Calculated properties

MgO in Fm-3m, N on O's site next to a vacancy of O, charge +2, spin 1/2, about C2 symmetry, nucleus: Mg with 5 O at 2.08 to 2.13 Å and 1 N at 2.22 Å, 2.22 Å from the atom with the most spin, mean of 2 alike / r²SCAN on HSE06 geometries (remark: the sign means little, as η is near 1) / ²⁵Mg NQCC: 1.46 MHz
sapphire (aluminium oxide), Mg<sub>Al</sub>–Mg<sub>Al</sub> center, charge 0, spin 1, about Ci symmetry, nucleus: Mg with 6 O at 1.90 to 2.25 Å, part of the defect, 2.01 Å from the atom with the most spin, mean of 2 alike / r²SCAN on HSE06 geometries / ²⁵Mg NQCC: -6.98 MHz / net unpaired spin inside the atomic Voronoi polyhedron: 0.001 electrons
aluminium nitride, Mg<sub>Al</sub>–H<sub>i</sub> center, charge -1, spin 1/2, about Cs symmetry, nucleus: Mg with 4 N at 2.02 to 2.05 Å, part of the defect, 2.32 Å from the atom with the most spin / PBEsol on HSE06 geometries (remark: this charge is never the stable one) / ²⁵Mg NQCC: 2.24 MHz / net unpaired spin inside the atomic Voronoi polyhedron: 0.000 electrons